DFT results

crystal & space group & functional & remark & result \\
\hline
CaSc & P4/nmm & r2SCAN meta-GGA & - & Fermi-level density of states 0.87 per eV per atom \\
C$_{9}$H$_{11}$Br$_{2}$NO$_{2}$ & P$\bar{1}$ & r²SCAN+rVV10 & - & splitting of the top two valence bands 0.26 eV \\
CsIrP & P4/nmm & r²SCAN+rVV10 & - & ρλ along the worst axis 190 ×10⁻¹⁶ Ω m²; spin polarisation of the current -11 % \\
Ba2Au4AlSi3 & P-4m2 & r2SCAN meta-GGA & - & atomic volume 22 Å3/atom \\
AgMnCl$_{5}$ & Cc & HSE06 hybrid DFT & - & largest sphere-integrated Mn moment magnitude 3.69 μ_B; largest sphere-integrated Ag moment magnitude 0.40 μ_B; largest sphere-integrated Cl moment magnitude 0.17 μ_B \\
K2AgCdCl5 & Cmc21 & r²SCAN+rVV10 & - & CBM effective mass 0.44 m_0 \\
CsTiS$_{2}$ & Ama2 & r²SCAN+rVV10 shifted to the HSE06 gap & - & theoretical absorption onset relative to the band gap 0.51 eV; photon energy hν at the 10 per micron onset of direct absorption 3.16 eV; absorption coefficient at 589 nm from direct transitions 0.23 per μm; η$_{max}$ of an ideal 0.5 μm thick solar cell (direct transitions only) 11.9 % \\
LiLaEuS$_{3}$ & C2/m & HSE06 hybrid DFT & - & theoretical band gap 0.9 eV \\
Ti2VAl & Cmcm & r2SCAN meta-GGA & - & bare plasma frequency ω$_{pl}$ 2.07 eV; Fermi velocity v$_{F}$ (rms) 2.19 ×10⁵ m/s; product of resistivity and mean free path 27.6 ×10⁻¹⁶ Ω m²; ω$_{p}$,min 1.95 eV; max. plasma freq. 2.20 eV; ρλ along the most favorable axis 24.9 ×10⁻¹⁶ Ω m² \\
Sr$_{4}$CrTa$_{3}$O$_{12}$ & Im$\bar{3}$m & HSE06 hybrid DFT & - & theoretical band gap 0.0 eV \\
Rb$_{2}$Pt(OH)$_{6}$ & R$\bar{3}$ & r2SCAN meta-GGA & - & H 1s orbital occupancy per atom 0.3; centroid of the occupied H 1s PDOS (E$_{VBM}$ = 0) -6.15 eV \\
ZrCuGeAs & P4/nmm & r2SCAN meta-GGA & - & 400–700 nm absorption cross section per volume of a sphere in water in the small-particle limit 13 μm²/μm³; 700–1350 nm absorption cross section per volume of a sphere in water in the small-particle limit 4.5 μm²/μm³ \\
holmium monobismuthide & Fm$\bar{3}$m & r²SCAN+rVV10 & - & 400–700 nm absorption cross section per volume of a sphere in water in the small-particle limit 11 μm²/μm³; 700–1350 nm absorption cross section per volume of a sphere in water in the small-particle limit 4.2 μm²/μm³ \\
ScPd$_{7}$P$_{2}$ & I4/mmm & r2SCAN meta-GGA & - & modulus of rigidity (G) 53.6 GPa; Young's modulus E 145 GPa; Poisson's ratio 0.36; mass density 9.20 g/cm^3; bulk modulus under hydrostatic loading 169 GPa; universal anisotropy index A^U 0.21 \\
Ti$_{2}$FeRu & Fm$\bar{3}$m & r2SCAN meta-GGA & - & second-order elastic constant C$_{11}$ 428 GPa; second-order elastic constant C$_{12}$ 111 GPa; second-order elastic constant C$_{44}$ 90.6 GPa \\
VCoRuRh & Pmmm & r2SCAN meta-GGA & metallic, and in good metals electrons carry most of the heat & B/G ratio 1.95; longitudinal acoustic velocity 6.41 km/s; transverse elastic wave velocity v$_{t}$ 3.54 km/s; average speed of sound 3.94 km/s; T$_{Debye}$ 503 K; minimum lattice thermal conductivity 1.4 W/m-K \\
La$_{3}$PtZn$_{3}$ & Imm2 & r2SCAN meta-GGA & - & imaginary part of the dielectric constant due to interband transitions at 3 eV 8.5; imaginary part of the dielectric constant due to interband transitions at 5 eV 5.8 \\
Ba$_{3}$GdRu$_{2}$O$_{9}$ & P6$_{3}$/mmc & r2SCAN meta-GGA & - & B/G ratio 2.50; longitudinal acoustic velocity 5.32 km/s; transverse elastic wave velocity v$_{t}$ 2.72 km/s; average speed of sound 3.04 km/s; T$_{Debye}$ 369 K; minimum lattice thermal conductivity 0.99 W/m-K \\
Ag2GeAsSe4 & P1 & r2SCAN meta-GGA & - & avg. Bader charge (Ag) 0.39 e; avg. Bader charge (Ge) 0.71 e; avg. Bader charge (As) 0.57 e; avg. Bader charge (Se) -0.51 e \\
RbPbNpO$_{6}$ & Imma & r2SCAN meta-GGA & - & Rb 4p orbital occupancy per atom 6.0; centroid of the occupied Rb 4p PDOS (E$_{VBM}$ = 0) -9.35 eV; Pb 6s orbital occupancy per atom 1.0; centroid of the occupied Pb 6s PDOS (E$_{VBM}$ = 0) -6.87 eV; Pb 6p orbital occupancy per atom 0.8; centroid of the occupied Pb 6p PDOS (E$_{VBM}$ = 0) -3.46 eV \\
La4Ag5Sb7 & I-42m & r²SCAN+rVV10 & - & mean Bader basin volume V$_{Bader}$ of La 22.9 Å3; mean Bader basin volume V$_{Bader}$ of Ag 21.2 Å3; mean Bader basin volume V$_{Bader}$ of Sb 31.3 Å3 \\
GeIrTe & P2$_{1}$/c & r2SCAN meta-GGA & - & E_above_hull 0.0 meV atom⁻¹; E$_{coh}$ 4.88 eV atom⁻¹; mass density 10.72 g/cm^3; formation energy with SOC -0.432 eV atom⁻¹ \\
C$_{12}$H$_{18}$N$_{2}$Zn & P$\bar{1}$ & r²SCAN+rVV10 & - & C 2p orbital occupancy per atom 2.9; centroid of the occupied C 2p PDOS (E$_{VBM}$ = 0) -5.04 eV \\
Na$_{3}$GaCr$_{2}$S$_{6}$ & C2/m & r2SCAN meta-GGA & - & atomic volume 18 Å3/atom \\
RbCeF$_{5}$ & C2/c & r²SCAN shifted to the HSE06 gap & - & refractive index at 589 nm for light polarized almost perpendicular to the bc plane 1.60; refractive index n for 589 nm light polarised at 7° to the c axis 1.63; index of refraction along b at a wavelength of 589 nm 1.67 \\
barium hydroxide bromide & Pnma & r²SCAN shifted to the HSE06 gap & - & static index of refraction (electronic only) 1.75; optical permittivity ε$_{opt}$ 3.07; index of refraction n for 589 nm light 1.78; Δn (long-wavelength limit) 0.039; birefringence Δn at 589 nm 0.043; Abbe value 40 \\
NaTl2IrF6 & Fm-3m & r2SCAN meta-GGA & - & r2SCAN gap without SOC 2.28 eV \\
MgHfZn & P4/nmm & r2SCAN meta-GGA & - & second-order elastic constant C$_{11}$ 118 GPa; second-order elastic constant C$_{12}$ 40.5 GPa; second-order elastic constant C$_{13}$ 59.7 GPa; second-order elastic constant C$_{33}$ 95.4 GPa; second-order elastic constant C$_{44}$ 74.5 GPa; second-order elastic constant C$_{66}$ 54.9 GPa \\
ruthenium monosilicide & Pnma & r2SCAN meta-GGA & - & Fermi-level density of states 0.64 per eV per atom \\
Y3Os4Ge13 & Pm-3n & r2SCAN meta-GGA & - & ΔH$_{f}$ -0.3 eV atom⁻¹ \\
MnCu$_{5}$Zn$_{8}$ & C2 & r2SCAN meta-GGA & - & saturation magnetisation μ_0M_s 0.26 T; spin polarization at the Fermi level -26 % \\
Ca2FeWO6 & P-1 & r²SCAN+U & - & nearest-neighbour bond length d(W–O) 1.91 Å; nearest-neighbour bond length d(Fe–O) 2.04 Å; nearest-neighbour bond length d(Ca–O) 2.30 Å \\